DFT results

According to DFT-HSE06, Au on C's site in C (Fd-3m) (charge -1, spin 1, about C3v symmetry, nucleus: C with 4 C at 1.47 to 1.56 Å, 2.66 Å from the atom with the most spin, mean of 3 alike) has a principal ¹³C hyperfine value (smallest in size) of -7.38 MHz, a principal ¹³C hyperfine value (middle in size) of -8.06 MHz, a principal ¹³C hyperfine value (largest in size) of -8.73 MHz and a core-polarization part of the isotropic ¹³C hyperfine coupling of 0.94 MHz.